Simulation summary

Q: What does DFT (r2SCAN) give for a Ga atom (bonded to 4 O; 3.87 Å from the defect) at an O vacancy holding two H (charge 0; as two H on metals; the missing O was bonded to 3 Ga; nearest metals Ga at 1.9 Å, Ga at 2.0 Å, Ga at 2.1 Å, Ga at 3.7 Å and Ga at 3.9 Å) in amorphous indium gallium oxide with an atomic In:Ga ratio of 1:5 (remark: not checked against measurements; a learned potential made the glass; with the core hole its sign may differ)?
A: The Ga 1s XPS binding energy shift (initial-state approximation) referenced to the mean of all Ga sites in the defect-free film is 0.45 eV and the initial-state Ga 1s core-level binding energy shift relative to the same atom in the defect-free structure is 0.01 eV.